First-principles data

Task: estimate the DFT (r2SCAN) result for HfTiO4 in P2/c.
Answer: density 7.26 g/cm³ and energy above competing phases 20 meV/atom
When HfTiO4 (Pbcn) is measured, the density is 7.21 g/cm³.

Q: What does r²SCAN+rVV10 give for orthorhombic K2AuBi in Cmcm?
A: The density is 5.87 g/cm³, the energy above competing phases is -23 meV/atom and the cohesive energy is 2.54 eV/atom.